## 4H-SiC (P63mc), Mg on Si's site next to Sc on Si's site, 4H polytype, charge -1, spin 1, on the hexagonal site of Si and the quasi-cubic site of Si, about C1 symmetry, nucleus: Sc with 4 C at 2.10 to 2.18 Å, part of the defect, 2.1 Å from the atom with the most spin
PBEsol on HSE06 geometries results
remark: transition-metal guests' couplings missed their lab check; the ground state is unsure
scandium-45 isotropic hyperfine constant: 1.20 MHz
axial ⁴⁵Sc HFC parameter b (A∥ = A_iso + 2b): 12.6 MHz

## hydroxylated m-HfO2(-111) with terminal and bridging OH coverages of 2.3 and 2.3 nm⁻², C atom (bonded to H and 2 C; one of 4 alike) of intact adsorbed benzotriazole, at a coverage of 0.76/nm²
HSE06 ΔSCF on r2SCAN+rVV10 geometries results
remark: not checked against measurements
core-level C 1s binding-energy shift (relative to C bonded to H and 2 C in gaseous benzotriazole, a mean over 4 such atoms): -0.20 eV

## W(110)–amorphous Al2O3–W(110) junction with O added at an areal density of 6.2 nm⁻², O atom (bonded to 2 Al at 1.77 to 1.87 Å and 1 W at 2.53 Å; bonded to the added W; 4.6 Å into the amorphous Al2O3 from the electrode's outer plane) at W on Al's site (2.4 Å into the amorphous Al2O3 from the electrode's outer plane) in a stack
PBEsol ΔSCF on r2SCAN geometries results
remark: atoms' shifts narrowly missed their lab check; one small model of the interface; the stack has a lower, rebuilt form; includes a wider rearrangement of the stack; the shift's zero is unsure by a few tenths of an eV
O 1s BE shift (reference: mean peak position in defect-free amorphous Al2O3, 3–5.5 Å from the metal): -1.99 eV
O 1s ΔBE, initial-state part (ref. mean line 3–5.5 Å from the metal in defect-free a-Al2O3): -1.35 eV
O 1s core-level shift due to final-state effects, taking as reference the mean line 3 to 5.5 Å from the metal in the defect-free amorphous Al2O3 layer: -0.64 eV

## reaction Ru(C6H6)(tmm)* → Ru(cyclo[CCHCHCHCHCH])(tmm)* + H* on Ru(0001) precovered with 7.5 CO per nm², 1.59 nm² cell, tmm: trimethylenemethane
optB88-vdW//rev-vdW-DF2 results
remark: the same calculation in rev-vdW-DF2 missed its lab check on clean surfaces' barriers
reaction barrier measured from the adsorbed reactant: 0.87 eV
change in transition-state energy from the clean surface, with both energies relative to the gas: 0.05 eV

## clean Ag(100) surface after uptake of 6.0 O atoms/nm², reaction H2O(g) → O(surface) + H2(g), 1.33 nm² supercell
rev-vdW-DF2//r2SCAN+rVV10 results
remark: r2SCAN+rVV10 missed its lab check
mean energy of reaction for building up this coverage from zero: 1.77 eV

## Rh(MeCp)(chd) adsorbed on Rh(100), chd: 1,3-cyclohexadiene
detailed balance with unit sticking on r2SCAN+rVV10//rev-vdW-DF2 results
remark: the same calculation in rev-vdW-DF2 missed its lab check on binding energies; an adsorbed state has a lower form, perhaps behind a barrier
log10(kd/s⁻¹) for desorption at 200 °C: -6.0
log10(kd/s⁻¹) for desorption at 300 °C: -2.0
log10(kd/s⁻¹) for desorption at 400 °C: 0.8

## missing As atom near the Al2O3/In0.5Ga0.5As(001) interface, As-terminated on the In0.5Ga0.5As side, interface 1, upper (001) surface of In0.5Ga0.5As, As-terminated, adjoining Al2O3: site 3.8 Å within In0.5Ga0.5As, bonded to 2 Ga + 2 In
HSE06 hybrid DFT results
remark: one site in one model; one charge is only metastable; includes a wider rearrangement of the stack; not converged with the cell's size; this method missed its lab check; includes rebonding
ET,vert(-2→-1) − EV(In0.5Ga0.5As): 0.26 eV
Franck-Condon shift in the final state of the -2 → -1 charge transition: 0.52 eV
mass-weighted structural difference between the equilibrium geometries in charge states -1 and -2: 14.9 amu^½ Å

## rs-Al0.75Sc0.25N with 8.33 cation% Ca and 8.33 cation% Zr, stress-free, Al28Sc12Zr4Ca4N48 SQS supercell, one configuration
r2SCAN meta-GGA results
remark: the same calculation in r2SCAN+rVV10 missed its lab check
relative energy (wurtzite phase = 0): 150.0 meV per formula unit

## zircon-type hafnium silicate, La–P complex (La_Hf–P_Si), most stable configuration of each charge state
HSEsol results
remark: not checked against measurements
(+/0) level relative to the valence band maximum: 0.11 eV
shift per unit pressure of the (+1/0) defect level measured from the valence band edge, ET − EV: 7 meV/GPa
pressure dependence of the (+1/0) level depth below EC, d(EC − ET)/dP: 15 meV/GPa

## a Si vacancy with added 2 H near the interface of nitrided SiO2 on 4H-SiC(11-20), 2.2 Å into the 4H-SiC from interface 1
TASK results
remark: one site in one model; one charge is only metastable; the passivant doesn't stay bonded at the defect; the defect moves or rebonds away from this site; includes a wider rearrangement of the stack; its rebonding leaves an atom further out short of a bond; its depth differs with its charge; the same calculation in HSE06 missed its lab check
(+4/+2) charge transition level above the VBM of 4H-SiC: -0.79 eV
(+3/+2) charge transition level above the VBM of 4H-SiC: -1.96 eV

## Pb atom occupying the N lattice site of a freestanding h-BN single layer
r2SCAN+rVV10 results
remark: depends on the cell's size; not checked against measurements
formation energy when neutral (from fcc Pb and N2 gas): 8.87 eV

## MeCp* layer on Ir(100), supercell area of 1.19 nm²
rev-vdW-DF2 results
remark: not checked against measurements
E_f per adsorbate at 0.8 nm⁻² (average, referenced to CH4(g) and H2(g)): 3.30 eV
E_f per adsorbate at 1.7 nm⁻² (average, referenced to CH4(g) and H2(g)): 3.35 eV
E_f per adsorbate at 2.5 nm⁻² (average, referenced to CH4(g) and H2(g)): 3.57 eV
E_f per adsorbate at 3.4 nm⁻² (average, referenced to CH4(g) and H2(g)): 3.89 eV

## α-cristobalite SiO2(101) with 4.9 single silanols per nm², Ga atom (in a molecule with no bond to the surface; bonded to C) of intact adsorbed GaMe, coverage 0.61 per nm²
HSE06 ΔSCF on r2SCAN+rVV10 geometries results
remark: its lab check passed, but had no case like this; its calibration, in a metal, may not carry over; at best metastable, as a reacted form is lower
EB(Ga 2p3/2) (adsorbate-free surface E_vac = 0, calibrated to one experimental line): 1122.73 eV

## Ge(100)-(2×1):Cl with one Cl on each dimer atom, etch step (*Ge)2(*GeCl)GeCl + F(g) → (*Ge)2GeClF + *GeCl• (F• breaking the Ge-Ge dimer bond), 1.28 nm² supercell
rev-vdW-DF2//r2SCAN+rVV10 results
remark: not checked against measurements
energy change from the separated reactants to the product: -3.21 eV
minimum ΔE_rxn over the sites sampled (separated reactants → product): -3.47 eV

## amorphous indium gallium oxide with an atomic In:Ga ratio of 1:2, Ga atom (bonded to 5 O at 1.86 to 2.12 Å), non-defective cell, melt-quench realization 4
r2SCAN with semicore states results
remark: such values missed their lab check; a learned potential made the glass
C_Q (e²qQ/h) of ⁷¹Ga: -26.1 MHz

## gallium nitride (GaN), Ge–vacancy complex (Ge_Ga–V_Ga), spin magnetic moments of 2 and 1 μB in charge states 0 and -1, respectively
DD-r2SCAN results
generalised configuration coordinate offset ΔQ between the 0 and -1 charge states: 1.68 amu^½ Å
largest shift in atomic position between the relaxed 0 and -1 charge states: 0.11 Å